According to RPBE, a single adatom of W at a step of type A (square microfacet) on Hf(0001) (remark: the adatom is metastable, as it's lower once it enters or rearranges the surface; the slab's magnetism may be an artefact) has an adatom energy at the step bottom relative to the terrace of -1.398 eV.
At the r2SCAN level, a single layer of Al2O3 adopting an α-In2Se3-type lattice (in a form with sixfold metals and the middle anion centred (AbCaB), on its own relaxed lattice) (remark: not checked against measurements) shows a total energy referenced to the polar state of -27.62 meV per 5-atom cell.
According to PBEsol on HSE06 geometries, substitutional magnesium on the silicon site (MgSi) in zinc-blende silicon carbide (3C polytype, charge +1, spin 3/2, about Td symmetry, nucleus: Mg with 4 C at 2.13 Å, part of the defect, 2.13 Å from the atom with the most spin) has a ²⁵Mg quadrupolar coupling constant C_Q of 0.00 MHz and a site spin magnetisation (Voronoi-cell integration) of 0.134 electrons.
At the B3LYP-D4/C-PCM level, the aqueous oxidation of the Si-H bond of Si-H on the dimer of a nine-atom cage cut from Si(100) and capped with H (a cluster model of silicon) by H2O2 with NH3 (3 further explicit waters, etchant at 1 mol/L, its parts already together, multistep oxidation) (remark: this method missed its lab check) shows a Gibbs free energy at 25 °C of the upper point relative to the lower point (points taken from the ωB97M-V barrier) of 107.5 kJ mol⁻¹.
According to harmonic transition-state theory on rev-vdW-DF2, the reaction Rh(Me-amd)(CO)2* → Rh(Me-amd)(CO)* + CO* on Rh(111) precovered with 23.5 B per nm² (1.57 nm² cell, Me-amd: N,N'-dimethylacetamidinate) (remark: this method missed its lab check on clean surfaces' barriers; the layer has a lower arrangement that the search missed; the surface itself rearranges; the search may have missed a lower arrangement of the layer; may be too fast, as any rise to the separated fragments isn't counted) has a common logarithm of the reaction probability per molecule striking the surface from the gas at 300 °C of 0.0.
According to PBEsol, the band of the antisymmetric N-H stretch of NH2 bonded to Si (2 modes per cell) at the reacting site after the step N-H* + HfCl4 → N-HfCl3* + HCl on β-Si3N4(10-10) with 4.5 NH2 and 4.5 NH per nm² (1.3 nm² cell) (remark: such values missed their lab check in r2SCAN+rVV10; the product may have lower forms) has an intensity-weighted band centre (harmonic) of 3529 cm^-1.
According to HSE06, an O atom (bonded to 1 Si at 1.60 Å and 1 Ga at 1.84 Å with an angle of 130°; 5.0 Å from the defect's centre; 0.9 Å into the amorphous SiO2 from the interface) at an N vacancy (charge +1; 3.4 Å into the GaN from the interface) in a stack of SiO2 film on the GaN(1-100) substrate (remark: one small model of the interface) has an IAO atomic charge of oxygen in the electronic ground state of -0.85 e.
At the LC-ωPBE-D3(BJ)/SMD//B3LYP-D4 level, the reaction of H2O2 with Ge(OH)(GeH3)2(OGeH3) in water to give Ge(OH)(OOH)(GeH3)2 and GeH3(OH) (undissociated molecules at 1 mol/L in pure water, no explicit solvent) (remark: checked against only a few measurements) shows a ΔG_rxn at 25 °C of 5.9 kJ mol⁻¹.
At the r2SCAN level, a Ga atom (bonded to 4 O at 1.84 to 1.86 Å) in amorphous gallium zinc oxide with an atomic Ga:Zn ratio of 2:1 (defect-free, quenched sample 5) (remark: such values missed their lab check; a learned potential made the glass; the sign means little, as η is near 1) shows a NQCC C_Q for Ga-71 of 13.2 MHz and an asymmetry parameter η of the electric field gradient tensor of 0.93.
At the HSE06 level, a sulfur–iron defect pair (SO–FeGa) in β-gallia (charge +2, spin 5/2, on the O site with 3 Ga at a mean 1.91 Å and the Ga site with 6 O at a mean 2.00 Å, about C1 symmetry, nucleus: O with 2 Ga at 1.85 to 1.87 Å and 1 Fe at 1.94 Å, 1.94 Å from the atom with the most spin) shows a p-orbital spin population in the atom's PAW sphere of 0.093 electrons.
At the rev-vdW-DF2 level, SiH2I2* on Co–Si-terminated CoSi(100) with 1.9 preadsorbed Cp groups per nm² (1.56 nm² cell) (remark: it may split as it lands) shows an adsorbate net charge from Bader charge analysis of -0.22 e, a work function shift upon adsorption of 0.26 eV and a wavenumber of the stiffest harmonic adsorbate mode of 2093 cm^-1.
According to RPBE on r2SCAN geometries, Ir migration by the interstitial mechanism in TiB2 [P6/mmm] (remark: not checked against measurements; may not be converged with the cell's size) has a formation energy of the highest transition state for Ir migration, referenced to bulk Ir of 11.34 eV.
According to RPBE, Mg at the coincidence-site interface formed by Ru(0001) and 3C-SiC(111) with Si termination (one solute atom per 0.76 nm², matched at 4:3 surface cells, rotated by 30°, SiC strained by 1.4% and 1.4%) (remark: not checked against measurements; an idealized interface, with no sites tried inside the SiC) has a segregation energy at the preferred site with respect to the substitutional position in bulk Ru (negative = exothermic) of -1.11 eV.
At the rev-vdW-DF2 level, AlF3 adsorbed on Al-terminated Al3Ta(110) precovered with 8.6 C per nm² (1.4 nm² cell) (remark: this method missed its lab check on clean surfaces; the surface itself rearranges; the layer rearranges into a lower form than its reference; the layer has a lower arrangement that the search missed; may include a further rebuilding of the surface) shows an adsorption energy E_ads (negative = bound) of -2.94 eV.
At the r2SCAN level, interstitially incorporated Rh in amorphous LaAlO3 (charge -1, mean over cells' lowest sites) (remark: this method missed its lab check; a learned potential made the glass) shows a nearest-neighbour distance from Rh of 2.04 Å.
At the LDA level, PtSSe over ZrS2 (S, Pt and Se planes from the bottom up) under AbC AbC-to-AbC BcA sliding (sites lettered from the bottom, anions in capitals, strained to a common lattice) (remark: not checked against measurements; the LDA lacks long-range dispersion) shows an interlayer binding energy (AbC AbC stacking) of 15.41 meV/Å^2.
According to HSE06, an O vacancy near the interface of SiO2 on Si0.5Ge0.5(001) strained to Si (0.1 Å into the amorphous SiO2 from interface 1, total charge +1, reaction: among the atoms of Si-H-Si, a step that breaks Si-H and forms Si-Si and O-H) (remark: one path at one site in one model; not checked against measurements) has a ΔE_rxn of 0.75 eV.
According to binary-encounter-Bethe (BEB) theory on Hartree-Fock orbitals with an ωB97M-V threshold, gaseous GeMe(OMe)2 (name: dimethoxo(methyl)germanium) (remark: this method missed its lab check) has a total electron-impact ionization cross section at the peak of 14.4 Å².
According to optB88-vdW//rev-vdW-DF2, RuCl4* → RuCl3* + Cl* on Ru/Si-terminated CsCl-type RuSi(110) with 6.2 Cl/nm² preadsorbed (0.97 nm² cell) (remark: the same calculation in rev-vdW-DF2 missed its lab check on clean surfaces' barriers; the saddle has no imaginary mode on a rigid slab; the surface itself rearranges; the layer rearranges into a higher form than its reference, and a lower one may exist; the search may have missed a lower arrangement of the layer; any barrier to entering the layer is left out) has an E_TS − E(gas-phase reactant) of -2.14 eV.
According to r2SCAN+rVV10//rev-vdW-DF2, the surface reaction CH3N_ads → CH3_ads + N_ads on single-crystal Pt(111) (remark: not checked against measurements) has a Δ_rE for separately adsorbed species of 0.33 eV.
At the r2SCAN level, Al substituting for W at the coincidence interface of tetragonal WSi2(110) with Ti-terminated TiN(111) (one solute atom per 0.71 nm², matched at 4:9 surface cells, rotated by 0.2°, TiN strained by 1.2% and 0.4%) (remark: not checked against measurements; an idealized interface, with no sites tried inside the TiN; the conductor would break within itself first) shows a free-surface segregation energy E_seg^FS (solute on the TiN fracture surface, referenced to a substitutional site in bulk WSi2, negative if bound) of -2.28 eV.
According to r2SCAN+rVV10//rev-vdW-DF2, the elementary step *AlH2(N(CH3)2) → *AlH2 + *N(CH3)2 on the Al termination of NiAl(100) (remark: this method puts whole depositions too far uphill) has a Δ_rE for separately adsorbed species of 0.18 eV.
At the PBEsol level, the band of the up-and-down vibration of H bonded to three Ru (one mode per cell) at the reacting site after the step NH2* → NH* + H* (earlier: NH2 is adsorbed alone) on clean Ru(0001) surface (1.0 nm² cell) (remark: such values missed their lab check in r2SCAN+rVV10; the product may have lower forms) shows a wave number (harmonic) of 1201 cm^-1.
At the r2SCAN level, a vacancy on an O site near the interface of nitrided SiO2 with Si(110) (3.4 Å into the amorphous SiO2 from interface 1, at a site bonded to 2 Si) (remark: one site in one model; shallow levels aren't counted) shows a stable charge state throughout the Si band gap of 0.00 e.